DFT results

compound  space group  theory  formation energy [eV per atom]
Al<sub>4</sub>CuAg<sub>3</sub>Ge<sub>4</sub>S<sub>16</sub>  P-4, no. 81  HSE06  -0.68
LaLu(BO3)2  P21/m  r2SCAN  -3.29
Mn<sub>12</sub>AgSe<sub>12</sub>At  R3, no. 146  HSE06  -0.98
Co<sub>5</sub>Ga<sub>4</sub>Ge (cobalt gallium germanide)  C2/m, no. 12  r2SCAN  -0.14